Al$_4$RhNi (P3m1); DFT-LDA (remark: doubtful: it includes the strain energy of another functional's geometry); E$_{form}$: -0.4 eV atom⁻¹
Cu$_2$RhTi (I4/mmm), uniaxially strained by +3% along [100]; r2SCAN-L; DOS near E$_F$ (about ±0.2 eV): 0.443 states/eV per atom; mean Fermi speed: 3.630 10⁵ m/s